DFT results

Crystal & System & Method & Remark & Deformation energy of the surface [eV] & Deformation energy of the adsorbate [eV] & Interaction energy of the deformed adsorbate and surface [eV] & Nonlocal dispersion term of the adsorption energy [eV] & Zero-point energy change on adsorption [eV] & Highest harmonic wavenumber of the adsorbate [cm-1] \\
\hline
CO$_2$ on hydroxylated wurtzite-phase ZnO(0001) carrying 5.6 μ-OH groups per nm² & coverage 0.92 per nm², intact & r2SCAN+rVV10 & the slab has an unscreened polarization field; a bond of the surface opens & 3.01 & 3.31 & -7.93 & -0.19 & 0.07 & 1457 \\